First-principles data

DFT-HSE06 predicts that C₂HfNTi₂(11-20) surface (P3m1, trigonal) (7.8 Å thin film) (remark: doubtful: it includes the strain energy of another functional's geometry) has a surface energy of 3.58 J/m².

DFT-r2SCAN predicts that Bi₂O₆Sr(10-11) surface (P6₃/mcm, hexagonal) (8.8 Å thin film) (remark: doubtful: it includes the strain energy of another functional's geometry) has a surface energy of 1.10 J/m².